HSE run on Li2PbGeSe4 (space group I-42m, no. 121), (100) face, thickness t = 10.3 Å finished: average nearest-neighbor distance = 2.496 Å, slab thickness between the outermost nuclei = 9.843 Å, minimum atomic pair distance r_min = 2.337 Å
r2SCAN+D3(BJ) run on PdTaF6 (space group C2/m, no. 12), isolated sheet, 2-layer finished: average nearest-neighbor distance = 1.942 Å, vertical distance between the top and bottom atoms = 7.181 Å, average spacing between neighboring layers = 3.846 Å
r²SCAN run on HfTiMnRh (space group P4mm, no. 99), (110) face, thickness t = 8.7 Å (remark: doubtful) finished: average nearest-neighbor distance = 2.607 Å, slab thickness between the outermost nuclei = 6.978 Å, minimum atomic pair distance r_min = 2.530 Å
r²SCAN run on HfRhNiZn (space group I-4m2), (100) surface, 6.0 Å film finished: average nearest-neighbor distance = 2.592 Å, slab thickness between the outermost nuclei = 4.324 Å, minimum atomic pair distance r_min = 2.545 Å
HSE run on LiVSi2O6 (space group C2/c), (110) surface, 12.5 Å film finished: average nearest-neighbor distance = 1.681 Å, slab thickness between the outermost nuclei = 12.29 Å, minimum atomic pair distance r_min = 1.594 Å
HSE run on BaSrAgBi (space group F-43m, no. 216), (110) face, thickness t = 5.7 Å finished: average nearest-neighbor distance = 3.407 Å, slab thickness between the outermost nuclei = 3.298 Å, minimum atomic pair distance r_min = 3.344 Å
GGA-PBEsol run on NiAgSe3, (010)-cut slab, film thickness ~12 Å, plane indexed on the ordered lattice, S replacing the outermost Se atoms finished: average nearest-neighbor distance = 2.329 Å, vertical distance between the top and bottom atoms = 10.03 Å, distance from a substituted site to the nearest host atom in the film = 2.369 Å
GGA-PBEsol run on VCoAs, (110)-cut slab, film thickness ~8 Å, plane indexed on the ordered lattice, Ru replacing the outermost Co atoms finished: average nearest-neighbor distance = 2.339 Å, vertical distance between the top and bottom atoms = 6.263 Å, distance from a substituted site to the nearest host atom in the film = 2.309 Å
r²SCAN run on ZrIrPdAl (space group F-43m, no. 216), (110) face, thickness t = 6.7 Å finished: average nearest-neighbor distance = 2.664 Å, slab thickness between the outermost nuclei = 4.653 Å, minimum atomic pair distance r_min = 2.606 Å
r²SCAN run on HgIn4As4Se (space group R3m, no. 160), (11-20) face, thickness t = 6.5 Å finished: average nearest-neighbor distance = 2.605 Å, slab thickness between the outermost nuclei = 4.836 Å, minimum atomic pair distance r_min = 2.540 Å
r²SCAN run on SrAgCrTe3 (space group P21/m), (010) surface, 6.3 Å film finished: average nearest-neighbor distance = 2.797 Å, slab thickness between the outermost nuclei = 5.409 Å, minimum atomic pair distance r_min = 2.632 Å
HSE run on scandium orthoniobate (ScNbO4) (space group C2/c, no. 15), (010) face, thickness t = 15.7 Å finished: average nearest-neighbor distance = 1.914 Å, slab thickness between the outermost nuclei = 15.34 Å, minimum atomic pair distance r_min = 1.839 Å
GGA-PBEsol run on MnFeCoNi (space group I-4m2, no. 119), (100) face, thickness t = 3.5 Å finished: average nearest-neighbor distance = 2.387 Å, slab thickness between the outermost nuclei = 2.382 Å, minimum atomic pair distance r_min = 2.331 Å
GGA-PBEsol run on Mn3Fe4 (space group C2/m, no. 12), (110) face, thickness t = 7.6 Å finished: average nearest-neighbor distance = 2.317 Å, slab thickness between the outermost nuclei = 6.822 Å, minimum atomic pair distance r_min = 2.242 Å
GGA-PBEsol run on V2FeGa (space group Ama2, no. 40), (110) face, thickness t = 7.5 Å finished: average nearest-neighbor distance = 2.336 Å, slab thickness between the outermost nuclei = 6.351 Å, minimum atomic pair distance r_min = 2.210 Å
r²SCAN run on LaNiCuGa (space group R3m, no. 160), (11-20) face, thickness t = 10.5 Å finished: average nearest-neighbor distance = 2.508 Å, slab thickness between the outermost nuclei = 8.748 Å, minimum atomic pair distance r_min = 2.378 Å
HSE run on Ga2AlBAs4 (space group Cm), (010) surface, 7.7 Å film finished: average nearest-neighbor distance = 2.249 Å, slab thickness between the outermost nuclei = 6.703 Å, minimum atomic pair distance r_min = 2.045 Å
r2SCAN+D3(BJ) run on TaMo3S4Se4 (space group Pm, no. 6), isolated sheet, 2-layer finished: average nearest-neighbor distance = 2.447 Å, vertical distance between the top and bottom atoms = 9.770 Å, average spacing between neighboring layers = 6.295 Å
HSE run on HgZn4Te5 (space group Imm2), (100) surface, 4.3 Å film finished: average nearest-neighbor distance = 2.599 Å, slab thickness between the outermost nuclei = 2.837 Å, minimum atomic pair distance r_min = 2.578 Å
HSE run on InGa2AlS6 (space group C2/c), (001) surface, 9.3 Å film finished: average nearest-neighbor distance = 2.274 Å, slab thickness between the outermost nuclei = 8.999 Å, minimum atomic pair distance r_min = 2.208 Å
r²SCAN run on FrNa2P (space group Pmmn), (100) surface, 9.9 Å film finished: average nearest-neighbor distance = 3.021 Å, slab thickness between the outermost nuclei = 8.012 Å, minimum atomic pair distance r_min = 2.738 Å
HSE run on ordered Hg0.75Zn0.25S (space group Cm, no. 8), (010) face, thickness t = 4.0 Å finished: average nearest-neighbor distance = 2.369 Å, slab thickness between the outermost nuclei = 2.713 Å, minimum atomic pair distance r_min = 2.260 Å
GGA-PBEsol run on InAl8 (space group I4/mmm, no. 139), (100) face, thickness t = 8.8 Å finished: average nearest-neighbor distance = 2.682 Å, slab thickness between the outermost nuclei = 7.723 Å, minimum atomic pair distance r_min = 2.589 Å
r²SCAN run on ScTiPd2 (space group P4/mmm), (110) surface, 6.7 Å film finished: average nearest-neighbor distance = 2.657 Å, slab thickness between the outermost nuclei = 4.670 Å, minimum atomic pair distance r_min = 2.537 Å